Computed values

At the MACE-MPA-0 (machine-learned potential) level, CsAuO (cesium gold oxide) (space group Cmcm, no. 63) (remark: doubtful: it relaxed to a cell whose proportions differ from the given one's by over 8%; without LO-TO splitting) shows a highest optical phonon frequency at Γ of 541 1/cm.
At the r2SCAN level, InAlP₂ (indium aluminum phosphide) (space group I-42d, no. 122) (+3% biaxial strain in the (001) plane, other dimensions held) (remark: without LO-TO splitting) shows a highest optical phonon frequency at Γ of 400 1/cm.